La2B4O9 in P-1, at 300 K / r2SCAN / 50% quantile of the κ_L-weighted phonon frequency distribution for a 100 nm grain size 75 cm^-1 / 90% quantile of the κ_L-weighted phonon frequency distribution for a 100 nm grain size 249 cm^-1